Computed values

rev-vdW-DF2 predicts that the reaction IrCp(CO)2(g) + Al(CH3)3(g) + H2(g) → IrAl(s) + CpH(g) + 1/3 C2H2(g) + 2 CO(g) + 7/3 CH4(g) (remark: this method missed its lab check, putting depositions too far uphill) has an electronic reaction energy of -1.19 eV, a reaction free energy with each gas at 1 bar (200 °C) of -2.62 eV, a reaction free energy with each gas at 1 bar (300 °C) of -2.93 eV and a reaction free energy with each gas at 1 bar (400 °C) of -3.22 eV. PBE0-D3(BJ)//ωB97X-D3(BJ) gives the gas-phase dissociative ionization e⁻ + SnMe2(NMe2) → SnMe2⁺ + NMe2 + 2 e⁻ (remark: not checked against measurements) a thermochemical threshold energy at 0 K of 9.13 eV. RPBE//rev-vdW-DF2 predicts that H2* on F-precovered Mo(110), 7.1 F nm⁻² (in-plane cell area 1.12 nm²) (remark: the same calculation in rev-vdW-DF2 missed its lab check on clean surfaces; the layer rearranges into a higher form than its reference, and a lower one may exist) has an adsorption energy (negative if bound) of 0.15 eV. PBEsol ΔSCF on r2SCAN+rVV10 geometries gives a C atom (bonded to O and 2 C, and to O of the surface) of intact adsorbed acetylacetone (enol) on bare monoclinic-phase HfO2 (001) substrate (surface coverage 0.95 nm⁻²) (remark: its lab check passed, but had no case like this; the surface is metastable, as it has a lower form; at best metastable, as a reacted form is lower; a bond of the surface opens) a core-level C 1s binding energy (from the vacuum level of the adsorbate-free surface, calibrated to one measured line) of 293.58 eV. ωB97M-V/C-PCM//B3LYP-D4 with no outer waters predicts that the aqueous half-reaction [MoOF(OH)2(H2O)2] + H⁺ + e⁻ ⇌ [MoF(OH)3(H2O)2] (remark: the same calculation in ωB97M-V/SMD missed its lab check) has a standard reduction potential vs SHE of -0.28 V. transition-state theory on rev-vdW-DF2 on r2SCAN+rVV10 geometries predicts that one NO molecule in densified non-crystalline SiO2 (remark: not checked against measurements; the glass is a bond-switching model; the search can miss sites where the gas takes an electron or reacts; uncertain by an order of magnitude or more; a real film may be far more permeable; in some cells a lower path may be missing) has a log10 of the permeability in mol/(m s Pa) (dilute gas, 25 °C, median over 5 cells) of -44.5, a log10 of the permeability in mol/(m s Pa) (dilute gas, 200 °C, median over 5 cells) of -33.9, a log10 of the permeability in mol/(m s Pa) (dilute gas, 400 °C, median over 5 cells) of -28.5 and a log10 of the permeability in mol/(m s Pa) (dilute gas, 900 °C, median over 5 cells) of -22.9. harmonic transition-state theory on optB88-vdW//rev-vdW-DF2 predicts that dissociation of adsorbed SiI2N(CH3)2 into SiIN(CH3)2* and I* on Si-terminated t-MoSi2(112) (tetragonal) (remark: the same calculation in rev-vdW-DF2 missed its lab check on barriers; the saddle has no imaginary mode on a rigid slab) has a log10 of the forward rate constant in s⁻¹ (200 °C) of 12.0, a log10 of the forward rate constant in s⁻¹ (300 °C) of 12.1, a log10 of the forward rate constant in s⁻¹ (400 °C) of 12.1 and a log10 of the backward rate constant in s⁻¹ (300 °C, per site at unit coverages) of 9.4. B3LYP-D4/C-PCM gives the second transition state in the aqueous cleavage of the Ga-As bond of Ga(OH)2(H2O)-AsH2 (a cluster model of GaAs) by acid hydrolysis with H3O⁺ (3 further explicit waters, etchant at 1 mol/L, hydrolysis; at this point: Ga-As breaks) a Ga-As distance (bond to the leaving group) of 3.337 Å and a magnitude of the imaginary frequency of 32 cm-1. RPBE ΔSCF on r2SCAN+rVV10 geometries gives a C atom (bonded to 3 H and N) of intact adsorbed MeNH2 on bare Rh(111) (coverage 1.01 per nm²) (remark: its lab check passed, but had no case like this) a core-level C 1s binding energy (from the Fermi level, calibrated to one measured line) of 285.70 eV. transition-state theory on optB88-vdW//r2SCAN+rVV10 predicts that (1,3-cyclohexadiene)(p-cymene)ruthenium adsorbed on a full inhibitor layer of bis(dimethylamino)dimethylsilane (bound by SiMe2(NMe2)2 → SiC6H17N2* + ½ H2; 1.9 per nm²) on bare Ru(0001) surface (1.57 nm² surface unit cell, gas-phase pressure of 10 Pa) (remark: not checked against measurements; with estimated vibrations) has a log10 of the equilibrium fractional coverage by the intact molecule, ignoring reactions (250 °C) of -6.7. r2SCAN+rVV10//rev-vdW-DF2 gives SiH3CH3* → CH3* + SiH3* on Si-terminated PtSi(011) (lattice parameters b < a < c) (remark: the same calculation in rev-vdW-DF2 missed its lab check) an activation barrier from the adsorbed reactant of 1.16 eV and an energy of the transition state relative to the gas-phase reactant of 0.83 eV. r2SCAN molecular dynamics gives the recoil ejection of O from the surface of monolayer of MoS2, then modified (added O: 0.7 per nm²) (T = 0 K, cell area A = 1.40 nm², outward recoil ⊥ surface, outermost O bound to 1 surface S) (remark: not checked against measurements; from the kinematics of one elastic head-on hit from behind, so not a sputtering threshold) a minimum He ion energy to give the threshold recoil of 6.44 eV, a minimum Ne ion energy to give the threshold recoil of 4.18 eV, a minimum Ar ion energy to give the threshold recoil of 5.04 eV, a minimum Kr ion energy to give the threshold recoil of 7.65 eV, a minimum Xe ion energy to give the threshold recoil of 10.6 eV and a minimum electron energy to give the threshold recoil of 29.2 keV. PBE0-D3(BJ)//ωB97X-D3(BJ) gives the gas-phase dissociative ionization e⁻ + Ge(OH)(Me-amd) → Ge(Me-amd) + OH⁺ + 2 e⁻ (Me-amd: N,N'-dimethylacetamidinato) (remark: not checked against measurements) a thermochemical threshold energy at 0 K of 16.94 eV. HSE06 (relaxed in HSE06) gives N on O's site in amorphous In-Ga-Zn oxide (In:Ga:Zn = 1:2:1) (at an O site originally bonded to Ga at 1.84 Å, Zn at 1.88 Å, Ga at 1.88 Å, Fermi level at the conduction band minimum, against ½N2 and ½O2) (remark: a learned potential made the glass; not checked against measurements, and a related check on crystals missed; one site in one model; may include the glass's own relaxation) a formation energy (charge +1) of 4.53 eV, a formation energy (charge 0) of 4.31 eV and a formation energy (charge -1) of 3.45 eV. B2GP-PLYP-D3(BJ)//ωB97X-D3(BJ) predicts that InH2(CO)⁻ formation by electron attachment to gas-phase InH3(CO) with loss of a neutral hydrogen atom (remark: not checked against measurements) has a thermochemical threshold energy at 0 K of 1.62 eV. ωB97M-V//ωB97X-D3(BJ) gives the gas-phase dissociative electron attachment e⁻ + TiMe → Ti⁻ + CH3 (remark: not checked against measurements) a thermochemical threshold energy at 0 K of 2.05 eV. ωB97M-V//ωB97X-D3(BJ) predicts that the dissociation of OsO2F⁻ into OsOF⁻ and O in the gas phase (remark: not checked against measurements) has a dissociation energy at 0 K of 5.81 eV. rev-vdW-DF2 predicts that Sn in place of one Co atom 4.3 Å below the Co/Si-terminated CoSi(100) surface has a height of Sn above the clean surface's top atoms of -4.27 Å, a displacement of Sn from the lattice site of 0.08 Å, a distance from Sn to the nearest Si of 2.57 Å, a distance from Sn to the nearest Co of 2.59 Å, a Bader charge of Sn of 0.41 e and a largest displacement of a host atom of 0.39 Å. ωB97M-V//PBE0-D3(BJ) gives the gas-phase reaction GeH4 → GeH2 + H2 (remark: not checked against measurements) a reaction enthalpy at 298 K of 156.7 kJ/mol, a Gibbs energy of reaction at 298 K and 1 bar of 117 kJ/mol, a Gibbs energy of reaction at 500 K and 1 bar of 89 kJ/mol and a Gibbs energy of reaction at 700 K and 1 bar of 61 kJ/mol. optB88-vdW//r2SCAN+rVV10 predicts that the reaction HfCl4 → HfCl3* + Cl* at a full inhibitor layer of butylphosphonic acid (bound by BuPO3H2 → PC4H10O3* + ½ H2; 5.6 per nm²) on bare TiN(100) (1.78 nm² cell) (remark: not checked against measurements; from a constrained structure, not a true saddle; its electronic state is in doubt) has an activation barrier (from the adsorbed state) of 7.85 eV. RPBE//r2SCAN+rVV10 predicts that the reaction CH3* + H* → CH4(g) (recombinative desorption) at facing atoms of two dimer rows (Ge-CH3 and Ge-H) on otherwise H-covered Si(001)-2×1 (2.36 nm² cell) (remark: not checked against measurements; a state with two lone dangling bonds may have a lower, spin-polarized form) has a reaction energy (to the separated products) of 0.94 eV, a reaction energy (to the adsorbed products, before desorption) of 1.06 eV and a desorption energy of the gaseous product of -0.11 eV. RPBE + transition-state theory with r2SCAN vibrations gives Ni2Si (dinickel silicide) [Pnma, orthorhombic] (0.2 at% Si above stoichiometry) (remark: the same calculation in r2SCAN missed its lab check on diffusion in compounds; a lower path may exist) a Arrhenius activation energy at 300 °C of the net-transport (not tracer) diffusivity of Si (along c) of 0.92 eV, a log10 of the net-transport (not tracer) diffusivity of Si in cm²/s at 100 °C (along c) of -20.9, a log10 of the net-transport (not tracer) diffusivity of Si in cm²/s at 300 °C (along c) of -15.9 and a log10 of the net-transport (not tracer) diffusivity of Si in cm²/s at 400 °C (along c) of -14.7. r2SCAN+rVV10 gives a lone Mo ad-atom on Cu(110) (remark: this method missed its lab check on barriers; the adatom is metastable, as it's lower once it enters or rearranges the surface; functionals disagree on its spin) a hopping diffusion barrier in the easiest direction of 0.151 eV, a hopping diffusion barrier in the second easiest direction of 1.277 eV and a barrier for exchange with a surface atom of 0.234 eV. HSE06 on r2SCAN geometries gives an O atom (bonded to 2 Ga and 1 Zn; 3.22 Å from the defect) at interstitial H (charge +1; as a hydroxyl; nearest metals In at 2.4 Å, Ga at 2.5 Å, Ga at 2.6 Å, Ga at 2.8 Å and Ga at 3.0 Å) in amorphous In-Ga-Zn-O (In:Ga:Zn = 1:4:1) (remark: such values missed their lab check; a learned potential made the glass) a quadrupole coupling C_Q of ¹⁷O of 5.17 MHz.